First-principles data

We ran DD-PBE0 on HSE06 geometries on an O interstitial defect (O$_{i}$) in wurtzite GaN (charge -1, spin 1/2, about Cs symmetry, nucleus: O with 3 Ga at 1.80 to 2.11 Å, part of the defect, 2.1 Å from the atom with the most spin) (remark: this charge is never the stable one; the sign means little, as η is near 1) and found that its nuclear quadrupole coupling constant of ¹⁷O is 2.66 MHz.

We ran r2SCAN+rVV10//rev-vdW-DF2 on H$_2$* on F-precovered Mo(110), 10.7 F nm⁻² (1.12 nm² cell) (remark: the same calculation in rev-vdW-DF2 missed its lab check on clean surfaces; an adsorbed state may be short-lived; the layer has a lower arrangement that the search missed) and found that its E$_{ads}$ (negative if bound) is -0.33 eV.

When the aqueous cleavage of the Ge-O bond of GeH2(GeH3)-OH (a cluster model of germanium) by F⁻ (3 further explicit waters, etchant at 1 mol/L, associative path) is calculated with r2SCAN-D4/SMD//B3LYP-D4 (remark: this method missed its lab check; rough, as its top isn't a saddle), the Gibbs free energy barrier at 25 °C (largest rise from the reactants or any preceding minimum) is 75.1 kJ/mol and the lg(k/s⁻¹) per bond from Eyring theory at 25 °C and c(etchant) = 1 mol/L is -0.4.

When a substitutional Ir atom (Ir$_{Si}$) in diamond cubic Si (charge 0, spin 1/2, about C3v symmetry, nucleus: Si with 4 Si at 2.35 to 2.36 Å, 5.86 Å from the atom with the most spin, mean of 3 alike) is calculated with r2SCAN on HSE06 geometries (remark: the isotropic part lacks core polarization), the ²⁹Si Fermi contact term is -22.8 MHz and the anisotropic ²⁹Si hyperfine constant b (A∥ = a + 2b) is -3.32 MHz.